Simulation summary

crystal; system; functional; remark; result
clean Si(001)-(2×1) surface; reaction GeH3SiH3(g) → GeH2SiH3* + H* (dissociative adsorption) at the two atoms of one dimer (bare Si and bare Si), 2.36 nm² supercell; r2SCAN+rVV10; its k-points omit Γ, so the gap may be too wide; "top of the slab's occupied states referenced to vacuum before the step -5.35 eV; E_LUMO − E_vac of the slab before reaction -4.77 eV"
β-Si₃N₄(0001) with NH₂ and NH coverages of 6.0 and 6.0 nm⁻²; etch step (*N)2(*NH)SiH + HF(g) → (*N)2SiHF···*NH2 (HF adding across the Si-N back bond (to *NH)), 1.50 nm² surface cell; r2SCAN+rVV10; -; "highest occupied orbital energy of the initial slab on the absolute vacuum scale -4.33 eV; vacuum-aligned LUMO level of the starting slab -0.54 eV; out-of-plane dipole change per cell at the transition state (relative to the surface before reaction, positive outwards) -0.53 e Å"
amorphous SiO₂ surface with an OH density of 4.1 nm⁻²; full inhibitor layer of pyrrole (bound by pyrrole + OH* → C4H4N* + H2O), grafting density 2.8 molecules/nm², 1.45 nm² simulation cell; r2SCAN+rVV10; "one patch of a glass that a learned potential made; the full layer is unfavourable at 200 °C and 100 Pa; the slab has a lower form; this layer may not form"; "vacuum-aligned highest occupied level of the slab -5.27 eV; conduction band minimum of the slab relative to vacuum -1.83 eV"
F-substituted monolayer MoS₂ with 1.4 S atoms per nm² replaced; 1.40 nm² surface cell; r2SCAN+rVV10; -; "highest occupied energy level of the slab with respect to vacuum -5.16 eV; conduction band minimum of the slab relative to vacuum -4.55 eV"
Si₀.₅Ge₀.₅(100)-(2×1) bearing one H on each dimer atom, following adsorption of 3.3 HF per square nanometre; 1.23 nm² surface cell; HSE06//r2SCAN+rVV10; "a rebuilt layer, which a real surface needn't reach; one random arrangement of the alloy; r2SCAN+rVV10 missed its lab check on level shifts"; "highest occupied energy level of the slab with respect to vacuum -5.70 eV; conduction band minimum of the slab relative to vacuum -3.69 eV"
amorphous Al₂O₃ surface with an OH density of 7.2 nm⁻²; inhibitor layer of (tert-butyl)(dimethylamino)dimethylsilane (bound by SiMe2(tBu)(NMe2) + H* → SiC6H15* + C2H7N), grafting density 0.9 molecules/nm², 1.11 nm² simulation cell; r2SCAN+rVV10; "one patch of a glass that a learned potential made; the slab has a lower form; this layer may not form"; "vacuum-aligned highest occupied level of the slab -6.01 eV; conduction band minimum of the slab relative to vacuum -2.15 eV"
amorphous TiO2 with 4.1 OH per nm²; full inhibitor layer of aniline (bound by aniline + OH* → C6H6N* + H2O), 1.46 nm² cell, 2.7 molecules per nm²; r2SCAN+rVV10; "one patch of a glass that a learned potential made; the full layer is unfavourable at 200 °C and 100 Pa"; "vacuum-aligned highest occupied level of the slab -5.13 eV; conduction band minimum of the slab relative to vacuum -3.99 eV"
otherwise H-covered 4H-SiC(000-1); reaction H(g) + CH3* → CH4(g) (abstraction by a radical) at a surface C atom, a neighbouring C bears H, 0.98 nm² cell; r2SCAN+rVV10; its k-points omit Γ, so the gap may be too wide; "top of the slab's occupied states referenced to vacuum before the step -4.23 eV; E_LUMO − E_vac of the slab before reaction -1.01 eV; vacuum-aligned highest occupied eigenvalue of the slab in the final state without any gas-phase product -4.28 eV"